Simulation summary

ωB97X-D3(BJ) gives the gas-phase reaction HfCl4 + SiH(NH2)3 → HfHCl3 + SiCl(NH2)3 (second reactant: a molecular model of a hydride on nitride; surface modeled: silicon nitride) a r(Hf–Cl) of the reacting bond in the first reactant of 2.31 Å, a Mayer bond order (MBO) of the reactive Hf–Cl bond in the first reactant of 1.17, a net charge on the Hf atom in reactant 1 by Hirshfeld partitioning of 0.66 e, a bond distance d(Si–H) (reactant 2, reacting bond) of 1.49 Å, a Mayer bond order of the second reactant's reacting silicon–hydrogen bond of 0.95 and a Hirshfeld charge at the Si center of the second reactant of 0.42 e.
ωB97X-D3(BJ) gives the pre-reaction complex in the gas-phase reaction of HfCl₄ with Si(OOH)(OSiH₃)₃ to give Hf(OOSi(OSiH₃)₃)Cl₃ and HCl (singlet; second reactant: a molecular model of a hydroperoxide; surface modeled: silica) a Hf–Cl distance (bond broken in the reaction) of 2.45 Å, a Hf-Cl Mayer bond order (bond broken by the reaction) of 0.86, a H–O distance (bond broken in the reaction) of 0.99 Å, a H-O Mayer bond order (bond broken by the reaction) of 0.90, a r_Hf–O (bond formed during the reaction) of 3.30 Å and a hafnium-oxygen bond order from Mayer analysis for the bond that the reaction forms of 0.03.
ωB97X-D3(BJ) predicts that gaseous HfCl2(OMe)⁺ (singlet, cation of: dichloro(methoxo)hafnium) has a r(Hf-Cl) (center to ligand) of 2.279 Å, a d(Hf–O) of 1.833 Å, a ∠Cl–Hf–Cl of 113 ° and an angle Cl-Hf-O of 111 °.
ωB97X-D3(BJ) gives the transition state of the gas-phase reaction HfCpCl3 + cyclo[OSiH2OSiH2OSiH2] → Hf(OSiH2OSiH2OSiH2Cl)CpCl2 (singlet path; second reactant: a molecular model of a siloxane ring of three Si; surface modeled: silica) a distance between the Hf and Cl atoms of the bond being broken of 2.55 Å, a Mayer bond index of the breaking Hf···Cl bond of 0.54, a distance between the Si and O atoms of the bond being broken of 1.88 Å, a Mayer bond index of the breaking Si···O bond of 0.63, a distance between the Hf and O atoms of the bond being made of 2.15 Å and a Mayer's bond order for the nascent hafnium-oxygen bond of 0.47.
ωB97X-D3(BJ) predicts that gaseous HfCl3(NH2) (name: amidotrichlorohafnium) has a r(Hf-Cl) (center to ligand) of 2.334 Å, a d(Hf–N) of 1.997 Å, a minimum bond angle θ(Cl–Hf–Cl) of 109 °, a maximum bond angle θ(Cl-Hf-Cl) of 114 °, a smallest ∠(Cl–Hf–N) of 107 ° and a ∠(Cl–Hf–N)_max of 110 °.
ωB97X-D3(BJ) gives gaseous HfCl3(OtBu) (name: (tert-butoxo)trichlorohafnium) a r(Hf-Cl) (center to ligand) of 2.342 Å, a d(Hf–O) of 1.866 Å, a minimum bond angle θ(Cl–Hf–Cl) of 110 °, a maximum bond angle θ(Cl-Hf-Cl) of 111 °, a smallest ∠(Cl–Hf–O) of 108 ° and a ∠(Cl–Hf–O)_max of 109 °.
ωB97X-D3(BJ) gives HfCl₄ + SiF₂ → Hf(SiClF₂)Cl₃ (insertion, gas phase) a r(Hf–Cl) of the reacting bond in the first reactant of 2.31 Å, a Mayer bond order (MBO) of the reactive Hf–Cl bond in the first reactant of 1.17 and a net charge on the Hf atom in reactant 1 by Hirshfeld partitioning of 0.66 e.
ωB97X-D3(BJ) gives the gas-phase reaction HfCp2Cl2 + SiH(OSiH3)3 → Hf(Si(OSiH3)3)Cp2Cl + HCl (second reactant: a molecular model of a hydride; surface modeled: silica) a r(Hf–Cl) of the reacting bond in the first reactant of 2.41 Å, a Mayer bond order (MBO) of the reactive Hf–Cl bond in the first reactant of 1.03, a net charge on the Hf atom in reactant 1 by Hirshfeld partitioning of 0.51 e, a bond distance d(H–Si) (reactant 2, reacting bond) of 1.47 Å and a Mayer bond order of the second reactant's reacting hydrogen–silicon bond of 0.97.
ωB97X-D3(BJ) gives gaseous HfCl3(OPh)⁻ (doublet, anion of: trichloro(phenoxo)hafnium) a r(Hf-Cl) (center to ligand) of 2.428 Å, a d(Hf–O) of 1.983 Å, a minimum bond angle θ(Cl–Hf–Cl) of 94 °, a maximum bond angle θ(Cl-Hf-Cl) of 146 °, a smallest ∠(Cl–Hf–O) of 94 ° and a ∠(Cl–Hf–O)_max of 146 °.
ωB97X-D3(BJ) gives the gas-phase reaction HfCl4 + cyclo[OSiH2OSiH2OSiH2] → Hf(OSiH2OSiH2OSiH2Cl)Cl3 (second reactant: a molecular model of a siloxane ring of three Si; surface modeled: silica) (remark: the new group bends back onto the metal, which a surface may not allow) a Hf···Cl distance for the cleaved bond in the product of 4.98 Å, a MBO(Hf···Cl) for the cleaved bond in the product of 0.00, a new Hf–O bond length in the product of 1.92 Å, a MBO of the newly formed Hf–O bond in the product of 1.04, a new Si–Cl bond length in the product of 2.05 Å and a MBO of the newly formed Si–Cl bond in the product of 1.16.
ωB97X-D3(BJ) gives the reactant complex of the gas-phase reaction HfCpCl3 + Si(NH2)3 → HfCpCl2 + SiCl(NH2)3 (doublet; second reactant: a molecular model of a K centre, which is a threefold Si with an unpaired electron; surface modeled: silicon nitride) a Hf–Cl distance (bond broken in the reaction) of 2.49 Å, a Hf-Cl Mayer bond order (bond broken by the reaction) of 0.88, a r_Si–Cl (bond formed during the reaction) of 3.29 Å and a silicon-chlorine bond order from Mayer analysis for the bond that the reaction forms of 0.03.
ωB97X-D3(BJ) gives gaseous HfCl3I⁻ (doublet, anion of: trichloroiodohafnium) a r(Hf-Cl) (center to ligand) of 2.408 Å, a d(Hf–I) of 2.768 Å, a minimum bond angle θ(Cl–Hf–Cl) of 98 °, a maximum bond angle θ(Cl-Hf-Cl) of 138 °, a smallest ∠(Cl–Hf–I) of 96 ° and a ∠(Cl–Hf–I)_max of 138 °.